First-principles data

Au4Sn3Sr2Zn (No. 115); r²SCAN; density of states at the Fermi level with spin-orbit coupling: 0.40 per eV per atom
ordered Ta0.75Nb0.25 (No. 63); r²SCAN; density of states at the Fermi level with spin-orbit coupling: 1.34 per eV per atom; cohesion energy calculated with SO coupling: 7.23 eV atom⁻¹
Ga2La3Sn3 (No. 63); r²SCAN; density of states at the Fermi level with spin-orbit coupling: 0.32 per eV per atom
ScTa5C4 (C2/m); r²SCAN; density of states at the Fermi level with spin-orbit coupling: 0.32 per eV per atom; cohesion energy calculated with SO coupling: 7.86 eV atom⁻¹
CuPSn (No. 187); r²SCAN; density of states at the Fermi level with spin-orbit coupling: 0.23 per eV per atom
CrMn2NSn (No. 123); r²SCAN; density of states at the Fermi level with spin-orbit coupling: 0.30 per eV per atom
LaCuSbO (P4/nmm); r²SCAN; density of states at the Fermi level with spin-orbit coupling: 0.33 per eV per atom
Ge4Ir3La2Pd (No. 115); r²SCAN; density of states at the Fermi level with spin-orbit coupling: 0.61 per eV per atom